Q: What does DFT (r2SCAN) give for a 2D slab of Pt1 Se1 (remark: without LO-TO splitting)?
A: The highest Γ-point phonon frequency is 215 cm-1.